Simulation summary

Crystal & Symmetry & Case & Functional & Change in volume [%] \\
\hline
K3Cl2I & P-6m2 & at 2 GPa & DFT (LDA) & -7.782 \\
potassium silver telluride K₅AgTe₃ & P-62m, no. 189 & under 2 GPa pressure & DFT-PBEsol & -14.12 \\
Sn₂Si₃C₄Ge & R3m, no. 160 & under 6 GPa pressure & rev-vdW-DF2 & -5.901 \\
Nb2VN3 & P-6m2 & at 16 GPa & DFT (LDA) & -4.072 \\
ScB₅N₆ & R32, no. 155 & under 1 GPa pressure & PBE+D3(BJ) & -2.301 \\
Hf₃BC₂ & I4/mmm, no. 139 & under 12 GPa pressure & DFT-PBE & -4.962 \\
Ge₂Ga₂Te₅ & P-3m1, no. 164 & under 1 GPa pressure & rVV10 & -2.594 \\
Ge₂InGaTe₅ & P3m1, no. 156 & under 3 GPa pressure & rVV10 & -6.784 \\
InAl intermetallic & R-3m, no. 166 & under 8 GPa pressure & DFT-PBEsol & -10.36 \\
Au₃Ag₂Cu₂Al₂ intermetallic & P3m1, no. 156 & under 4.5 GPa pressure & DFT-PBEsol & -2.882 \\
HfSiO₄ & P-3m1, no. 164 & under 0.5 GPa pressure & DFT-PBE & -0.523 \\
CO2 & P6222 & at 3 GPa & DFT-r2SCAN & -1.118 \\
yttrium indium nitride Y₂InN₃ & P-3m1, no. 164 & under 5 GPa pressure & DFT-PBEsol & -2.699 \\
TiAl3-type NbGa₃ & - & under 10 GPa pressure & DFT-PBEsol & -6.107 \\
iron oxide FeO & I-4m2, no. 119 & under 6 GPa pressure & DFT (LDA) & -7.671 \\
strontium aluminum tantalum oxide Sr₂AlTaO₆ & P4/mmm, no. 123 & under 6 GPa pressure & DFT-r2SCAN & -2.975 \\
HgZnSTe & P3m1, no. 156 & under 6 GPa pressure & DFT-PBEsol & -9.388 \\
MgZnAsF & P3m1, no. 156 & under 6 GPa pressure & DFT-PBEsol & -10.04 \\
Ga₂AlP₂As & P3m1, no. 156 & under 4 GPa pressure & DFT-PBEsol & -4.429 \\
Ni₄FeRu₃ intermetallic & R-3m, no. 166 & under 7.5 GPa pressure & DFT-PBE & -3.116 \\
GaAl₂PAs₂ & P3m1, no. 156 & under 6 GPa pressure & DFT-PBEsol & -6.577 \\
scandium aluminum oxide ScAlO₃ & R32, no. 155 & under 8 GPa pressure & DFT-PBEsol & -3.488 \\
PtNi3Si4 & R3 & at 3 GPa & DFT (LDA) & -1.394 \\
tantalum chromium carbide TaCrC₂ & P-6m2, no. 187 & under 5 GPa pressure & DFT-PBE & -1.934 \\
TaNbC2 & P-6 & at 2 GPa & DFT-PBE & -0.792 \\
InBP₂ & R3m, no. 160 & under 3 GPa pressure & DFT-PBEsol & -3.507 \\
scandium gallium oxide ScGaO₃ & R3c, no. 161 & under 7.5 GPa pressure & DFT-PBE & -4.004 \\
Ni2SnBi & P-6m2 & at 8 GPa & DFT-r2SCAN & -5.921 \\
LiHgB₂C₂ & P-3m1, no. 164 & under 6 GPa pressure & PBE+D3(BJ) & -5.998 \\
gamma-ZrH & - & under 12 GPa pressure & DFT-PBE & -8.537 \\
hafnium zirconium niobium nitride HfZr₂Nb₂N₅ & R3m, no. 160 & under 8 GPa pressure & DFT-r2SCAN & -2.605 \\
HfSiC₂ & R3m, no. 160 & under 6 GPa pressure & DFT-PBE & -3.428 \\